Calculated properties

* beta-cristobalite SiO2 (I-42d), Ag substituting for Si, 1 in 8: LDA net spin moment of the cell 3 μB, largest spin moment on one atom 0.794 μB